r2SCAN predicts that YCuOSe in P4/nmm (remark: without LO-TO splitting) has a highest Γ-point phonon frequency of 529 cm⁻¹.
r2SCAN gives SrCaCoN$_{2}$ in C2/m (remark: without LO-TO splitting) a highest Γ-point phonon frequency of 664 cm⁻¹.
r2SCAN predicts that Mo$_{2}$N in I4$_{1}$/amd (remark: has imaginary modes; without LO-TO splitting) has a highest Γ-point phonon frequency of 626 cm⁻¹.
r2SCAN gives AlTaO4 in P21/c (remark: without LO-TO splitting) a highest Γ-point phonon frequency of 894 cm⁻¹.